{"compound": "VCrCl6", "system": "freestanding sheet, biaxially strained in plane by +1.5%", "method": "GGA-PBE", "net moment [μB/atom]": 0.62}
{"compound": "LiNbO2 (lithium niobite)", "space_group": "P63/mmc, no. 194", "method": "HSEsol", "calculated smallest direct gap [eV]": 2.394}
{"compound": "YRe2SiC", "space_group": "Cmcm, no. 63", "system": "+1% biaxial strain parallel to (001)", "method": "GGA-PBE", "lattice constant a [Å]": 3.986, "lattice constant b [Å]": 11.01, "lattice constant c [Å]": 7.209, "density [g/cm³]": 10.53, "mean distance to the nearest neighbour [Å]": 2.211, "shortest distance from Re to its first shell of neighbours [Å]": 1.950}
{"compound": "SnGe2Si3N8", "space_group": "Pm, no. 6", "system": "-1% uniaxial strain parallel to [010]", "method": "PET-OMat-S (machine-learned potential)", "energy relative to the unstrained cell [meV/atom]": 1.357, "uniaxial stress, positive in tension [GPa]": -3.669}